DFT results

## sp²-bonded amorphous phase of BN, reaction B-N + H2S → B-SH + H-N of one molecule with one B-N bond, site-averaged over 3 representative bonds
r2SCAN+rVV10 results
remark: barely checked against measurements; the glass is a bond-switching model; probably about 0.2 eV too low, to judge by coupled cluster on molecules; at some sites the attacked bond doesn't fully break; at some sites a higher saddle may lie on the way
energy of the transition state with respect to the separated reactants (free molecule and glass): 2.00 eV
activation energy relative to the molecule's lowest-energy state next to the bond: 2.22 eV

## Ru (P63/mmc, no. 194), cobalt impurity atom on the (0001) facet, close-packed A step with fourfold microfacet, stepped (01-19) without reconstruction (A and B steps alternate, average terrace width 10.5 Å), step-attached Co_ad, 8.1 Å of step per adatom
DFT (PBEsol) results
local magnetic moment on Co: 1.5 μ_B

## surface dissociation step CH2C(CH)CH2* + * → CH2C(C)CH2* + H* on Al/Ru-terminated RuAl(110)
r2SCAN+rVV10//rev-vdW-DF2 results
remark: the same calculation in rev-vdW-DF2 missed its lab check; the slab's lower magnetic state isn't used
Ea from the adsorbed reactant: 0.63 eV

## θ-Al2O3 (C2/m), F on O's site next to Hf on Al's site, in its lowest form at each charge
DFT (r2SCAN) results
remark: not checked against measurements
relaxation volume ΔV_rel of the -2 charge state, Fermi energy at the valence band edge: 17.5 Å³
Ω_rel for q = -2 with EF at the conduction-band minimum: 3.1 Å³
linear strain dependence of the formation energy under in-plane biaxial tension on (001), defect charge -2, Fermi level pinned at the valence band edge: -303 meV/%
strain derivative of the defect formation energy under uniaxial tension along [100], charge state -2, Fermi level at the VBM: -127 meV/%

## amorphous Ru48Si12O40 (a-Ru48Si12O40), generated by melt quenching
LDA on PBEsol geometries results
remark: its elements have begun to separate, so it may depend on the cell's size; not fully relaxed; a learned potential made the glass
DOS(EF): 0.57 states/(eV atom)

## amorphous 1:3:2 indium-gallium-zinc oxide, O atom (bonded to 1 In and 2 Ga at 1.82 to 2.15 Å), defect-free, melt-quenched sample 8
DFT (r2SCAN) results
remark: such values missed their lab check; a learned potential made the glass
C_Q(¹⁷O): 5.12 MHz
asymmetry parameter of the nuclear quadrupole interaction: 0.30

## InGaZnO4 (P2/m, no. 10), aluminum substitutional on zinc complexed with a vacant gallium site (Al_{Zn}–Va_{Ga}), ordered-cation model, N↑ − N↓ equivalent to 1 μB at q = -1 and 0 μB at q = -2
HISS results
remark: one charge is never the lowest (negative U); the same atoms are lower as another defect
configuration-coordinate difference ΔQ between the q = -1 and q = -2 equilibrium geometries: 3.43 amu^½ Å
maximum displacement of any atom between the q = -1 and q = -2 geometries: 0.21 angstrom

## the aqueous cleavage of the Si-C bond of Si(OH)3-C2H5 (a cluster model of a low-k film, as made or after a plasma) by acid hydrolysis with H3O⁺, 3 further explicit waters, etchant at 1 mol/L, dissociative path
ωB97M-V/C-PCM//B3LYP-D4 results
remark: this method missed its lab check; probably too high, as the hydronium must stay beside the bond
complexation free energy at 25 °C (reactant complex minus separated reactants): 25.0 kJ/mol
Gibbs energy of the first transition state relative to the separated reactants (Si-C breaks and H transfer, 25 °C): 166.8 kJ/mol
G_rel of the intermediate (bond cleaved without replacement, T = 25 °C, isolated reactants as zero): 121.1 kJ/mol
G_rel of the product complex (25 °C, reference: infinitely separated reactants): -50.0 kJ/mol

## ZrSSe-on-PtSe2 bilayer with the ZrSSe layer ordered Se-Zr-S upward, in the intermediate stacking midway between AbC AbC and AbC BcA, bottom-up stacking notation, uppercase anions, strained into a commensurate 1×1 cell
r2SCAN+rVV10 results
remark: not checked against measurements
bilayer energy minus that of the AbC AbC stacking sequence: 28.74 meV per unit cell
d_int (distance between the layers' facing atomic planes): 3.216 angstrom
potential step ΔV (upper minus lower vacuum): 14.0 mV

## O vacancy in amorphous In–Ge–O with a cation ratio In:Ge of 5:1
DFT (r2SCAN) results
remark: a learned potential made the glass; probably too shallow; leaves out levels buried in the valence band; some of its traps are shallow in r2SCAN, and may ionise in a larger cell
σ_sites of the occupied KS defect level, charge 0: 0.35 eV

## interstitial C near the interface of nitrided SiO2 on 4H-SiC(11-20), 0.9 Å into the amorphous SiO2 from interface 2, bonded to 1 N at charge +2, bonded to 1 H + 1 O + 2 Si at charge -2, Fermi level at the VBM of 4H-SiC, against graphite
HISS results
remark: one site in one model; not checked against measurements
E_f (q = +2): 3.93 eV
E_f (q = +1): 4.32 eV
E_f (q = 0): 4.62 eV

## nitrided SiO2 on Si(001), added N atom (bonded to 3 Si at 1.70 to 1.93 Å; 0.6 Å into the Si from the interface) at a regular Si-Si bond with added N (charge -1; 1.0 Å into the Si from the interface) in a stack
HSE06 ΔSCF results
remark: atoms' shifts narrowly missed their lab check; one small model of the interface
N 1s BE (vs. Si VBM, calibrated to one measured peak): 395.56 eV

## dissociation of adsorbed CH3OH into adsorbed CH3O and H on the Ir(111) surface precovered with 1.9 MeCp ligands per nm², simulation cell of 1.61 nm² in the surface plane
harmonic transition-state theory on optB88-vdW//rev-vdW-DF2 results
remark: the same calculation in rev-vdW-DF2 missed its lab check on clean surfaces' barriers; any barrier to entering the layer is left out
log10 of the probability of reaction per impinging gas molecule at 300 °C, provided the layer does not block it: -3.3

## aqueous cleavage of the Si-H bond of Si-H on the dimer of a nine-atom cage cut from Si(100) and capped with H (a cluster model of silicon) by F⁻, with 3 extra explicit water molecules and 1 M etchant, via an associative route
ωB97M-V/SMD//B3LYP-D4 results
remark: this method missed its lab check
in vacuo electronic energy contribution to the free energy of activation at 25 °C: 6.5 kJ/mol
continuum solvation contribution to the Gibbs energy of activation at 25 °C: 82.8 kJ/mol
vibrational zero-point term in the activation Gibbs energy at T = 25 °C: -8.6 kJ/mol
thermal enthalpy term ΔH‡_therm of the Gibbs energy of activation at 25 °C: -0.4 kJ/mol
−TΔS‡ at 25 °C: 58.2 kJ/mol

## MoCl4 + CH3SH → Mo(CH3S)Cl3 + HCl (gas-phase protonolysis)
r2SCAN-D4//ωB97X-D3(BJ) results
remark: the same calculation in ωB97M-V missed its lab check on activation energies; the saddle lies below the separated products
TS enthalpy relative to isolated reactants (triplet surface, T = 298 K): 6.3 kJ/mol

## Si3H8* → SiH3SiH2SiH2* + H* on Si-terminated RhSi(011) (MnP type, b < a < c) with 10.1 F nm⁻² preadsorbed, simulation cell of 1.58 nm² in the surface plane
harmonic transition-state theory on r2SCAN+rVV10//rev-vdW-DF2 results
remark: the same calculation in rev-vdW-DF2 missed its lab check on clean surfaces' barriers; the surface itself rearranges; the layer rearranges into a lower form than its reference; the layer has a lower arrangement that the search missed; counts from the reactant's rearranged layer; may include a further rebuilding of the surface; a lower path, on which other bonds change too, may exist; the barrier may be too low, as DFT didn't follow the whole path; DFT didn't follow the whole path
log10(k1/s⁻¹), forward step, T = 200 °C: 11.1
log10(k1/s⁻¹), forward step, T = 300 °C: 11.4
log10(k1/s⁻¹), forward step, T = 400 °C: 11.6